{"formula": "tetragonal SnSe", "sg": "#139", "observed": "SnSe (orthorhombic, Pnma): density 6.174 g/cm³", "xc": "r2SCAN", "cell parameter a [angstrom]": 4.269, "c lattice constant [angstrom]": 13.04, "volumetric mass density [g/cm3]": 5.525, "mean NN distance [angstrom]": 2.702, "shortest interatomic contact [angstrom]": 2.702}
{"formula": "IrRh3", "case": "(111) film, about 11 Å thick", "xc": "vdW-DF3-opt2", "workfunction [eV]": 5.56}
{"formula": "Ti5NbCN5", "sg": "P3m1", "case": "neutral C interstitial, 48-atom cell", "xc": "r2SCAN", "max. displacement of host atoms [angstrom]": 0.238}
{"formula": "tetragonal FrK2CrO4", "sg": "#121", "case": "V_Cr^0 defect, 32-atom cell", "xc": "r²SCAN+rVV10", "total spin magnetic moment of the cell [Bohr magnetons]": 2, "highest spin magnetic moment among all atomic sites [Bohr magnetons]": 0.380}
{"formula": "orthorhombic Zr8Cr3Pt", "sg": "#21", "xc": "PBEsol", "volumetric mass density [g/cm3]": 7.857, "mean NN distance [angstrom]": 2.730, "cell parameter a [angstrom]": 5.429, "cell parameter along the b axis [angstrom]": 9.158, "c lattice constant [angstrom]": 9.188, "mean Cr–neighbor distance (10 nearest neighbors) [angstrom]": 2.751}
{"formula": "monoclinic CaPb3Ge2O8", "sg": "#5", "xc": "HSE06", "electron effective mass m* [m0]": 1.21}
{"formula": "Rb2LaNb2O7Cl", "sg": "P4/mmm", "case": "N substituting for O (6-fold site), 7.14% N", "xc": "r2SCAN", "total spin magnetic moment of the cell [Bohr magnetons]": 1}
{"formula": "NiAu6Cu5", "sg": "Immm", "xc": "HSE03", "D(E) averaged from about 0.4 eV below to about 0.4 eV above EF [states/eV per atom]": 0.284}
{"formula": "monoclinic ordered In0.5Al0.25Ga0.25P0.5As0.5", "sg": "#3", "xc": "PBEsol", "cell volume per atom [Å³/atom]": 24.0}
{"formula": "triclinic NbVO5", "sg": "#2", "xc": "r2SCAN", "mean V–neighbor distance (6 nearest neighbors) [angstrom]": 1.905}
{"formula": "trigonal Ga2BP3", "sg": "#156", "case": "V_Ga^0 defect (site 4 of 4), 48-atom cell", "xc": "r2SCAN", "remark": "doubtful: the moment doesn't fit the electron count, so bands are partly filled on this k-mesh", "total spin magnetic moment of the cell [Bohr magnetons]": 1.175, "highest spin magnetic moment among all atomic sites [Bohr magnetons]": 0.381}
{"formula": "In4AlPSb4", "sg": "Imm2", "case": "(100) surface, 8.9 Å film", "xc": "HLE17", "ionisation energy [eV]": 5.84}
{"formula": "Cu2InFeSe4", "sg": "I-42m", "xc": "r2SCAN", "cell parameter a [angstrom]": 5.710, "c lattice constant [angstrom]": 11.22}
{"formula": "tetragonal Ti2Ag3AuGa2", "sg": "#99", "xc": "MACE-MPA-0 (machine-learned potential)", "G_VRH [GPa]": 22.76, "VRH Young's modulus [GPa]": 62.85, "highest Γ-point phonon frequency of the simulation cell [1/cm]": 197.2, "mixing energy relative to TiAu2Ga and TiAg2Ga in the P4/mmm structure [meV/atom]": -9.612, "polycrystalline Poisson's ratio ν (Hill average)": 0.381, "aggregate compressional wave velocity VP [km/s]": 3.590}
{"formula": "tetragonal Al3B2As5", "sg": "#119", "case": "(100) surface plane, 5.6 Å film", "xc": "r2SCAN", "workfunction [eV]": 4.85}
{"formula": "monoclinic Sr2YAgSe4", "sg": "#10", "xc": "PET-OMAD-S (machine-learned potential)", "G_VRH [GPa]": 23.18, "VRH Young's modulus [GPa]": 60.73, "highest Γ-point phonon frequency of the simulation cell [1/cm]": 193.2, "polycrystalline Poisson's ratio ν (Hill average)": 0.310, "aggregate compressional wave velocity VP [km/s]": 3.933, "aggregate shear-wave velocity VS [km/s]": 2.063}
{"formula": "Sb2S3", "sg": "P-1", "xc": "r²SCAN+D3(BJ)", "mh* (harmonic average over directions) [m0]": 1.700}
{"formula": "rhombohedral Al6C3N2", "sg": "#166", "observed": "a = 3.248, c = 40.03 Å (15R)", "xc": "r2SCAN", "cell parameter a [angstrom]": 3.254, "c lattice constant [angstrom]": 40.23}
{"formula": "trigonal NaSr2Ta3O9", "sg": "#164", "case": "V_Ta^0 defect (site 2 of 2), 30-atom cell, from the pure elements", "xc": "PBEsol", "remark": "doubtful", "ΔEf [eV]": 5.69}
{"formula": "NbMo", "sg": "P4/nmm", "xc": "HSEsol", "D(E) averaged from about 0.2 eV below to about 0.2 eV above EF [states/eV per atom]": 0.522}
{"formula": "orthorhombic ZrP2O7", "sg": "#58", "case": "(001) surface plane, 10.9 Å film", "xc": "TASK", "electron affinity χ [eV]": 4.58}
{"formula": "rhombohedral Co3NiO8", "sg": "#166", "case": "Ni_Co^0 defect, 24-atom cell", "xc": "r2SCAN", "total spin magnetic moment of the cell [Bohr magnetons]": 5}
{"formula": "monoclinic YClBr2", "sg": "#12", "case": "2D slab, 1 layer", "xc": "optPBE-vdW", "ionisation energy [eV]": 7.74}
{"formula": "tetragonal Pb4CdS5", "sg": "#87", "case": "(001) surface plane, 11.7 Å film", "xc": "PBEsol", "ionisation energy [eV]": 4.52}